Task: estimate the PET-OMat-S (machine-learned potential) result for In₃Ga₂N₄As in #44.
Answer: volume 16.4 Å³/atom